| Formula | Space group | Method | Remark | Bulk elastic modulus [GPa] | experiment |
|---|---|---|---|---|---|
| AuGaSeTe | P4/mmm | MACE-MPA-0 (machine-learned potential) | - | 66 | - |
| HfMoN2 | #44 | PET-OMat-S (machine-learned potential) | - | 282 | - |
| TaRu3 | Pm-3m | DFT (PBE) | - | 277 | - |
| diamond-cubic Ge | #227 | DFT-LDA | - | 73 | bulk modulus 75 GPa (diamond, single crystal, adiabatic) |
| bcc Cr | - | r2SCAN meta-GGA | doubtful | 279 | bulk modulus 160 GPa (bcc) |
| Au2NiSn3 | R-3c | SevenNet-0 (machine-learned potential) | - | 81 | - |
| Zn2PCl | #156 | SevenNet-l3i5+D3(BJ) (machine-learned potential) | - | 34 | - |
| RuFeNiSi6 | #44 | MACE-MPA-0 (machine-learned potential) | - | 155 | - |